Simulation summary

1. α-quartz GeO₂, substitutional nitrogen impurity at the oxygen site next to a substitutional nitrogen impurity at the oxygen site, charge -1, spin 1/2, about C1 symmetry, nucleus: Ge with 1 N at 1.75 Å and 3 O at 1.77 to 1.79 Å, 4.39 Å from the atom with the most spin: HSE06 (remark: this charge is never the stable one) C_Q(⁷³Ge) 59.0 MHz, asymmetry parameter η 0.18, spin-up minus spin-down electron count in the atom's Voronoi cell 0.009 electrons, PAW-sphere s spin population of the atom 0.003 electrons, PAW-sphere p spin population of the atom 0.005 electrons, N_d↑ − N_d↓ in the atom's PAW sphere 0.002 electrons